Calculated properties

## a-InGaZnO₄ (cooling rate 3 K/ps), Zn atom (bonded to 4 O; 2.91 Å from the defect) (the higher in coupling of 2 such) at an O vacancy holding one H (charge -1; as H on metal; the missing O was bonded to 2 In and 1 Zn; nearest metals Zn at 1.4 Å, Ga at 1.5 Å, In at 2.4 Å, Zn at 2.9 Å and Zn at 3.5 Å)
r2SCAN results
remark: such values missed their lab check; a learned potential made the glass; metals trap two of the electrons, and in HSE06 such forms are almost never as stable as charge +1
⁶⁷Zn NQCC (C_Q): 27.5 MHz
η (EFG): 0.33